DFT results

When In3B4P4As3 (space group R3m) is calculated with DFT (PBEsol), the formation energy is 0.11 eV/atom.
We ran r2SCAN+D4+SOC on cinnabar (HgS) (space group P3221) (+0.8% biaxial strain in the (11-20) plane) and found that its computed smallest direct gap is 1.948 eV. When unstrained HgS (α (cinnabar, hexagonal), P3121) is measured, the band gap is 2.0 eV.
When Al6P3SbAs2 (space group Cm) is calculated with DFT (PBEsol), the lowest optical phonon at the zone centre (negative if imaginary) is 54.85 cm⁻¹.
When AgPtW6 (space group Pm-3) is calculated with mBEEF, the formation energy is 0.26 eV/atom.